Calculated properties

Sc4Ni2In3Si (space group P2/m) by r²SCAN -> formation enthalpy -0.59 eV per atom
Gd₃Lu₅O₁₂ (space group R-3) by r²SCAN -> formation enthalpy -3.80 eV per atom
platinum carbide (space group P1) by r2SCAN+rVV10 -> formation enthalpy 0.07 eV per atom
Ga₂SbAs₃ (space group P3m1) by r2SCAN+rVV10 -> formation enthalpy -0.25 eV per atom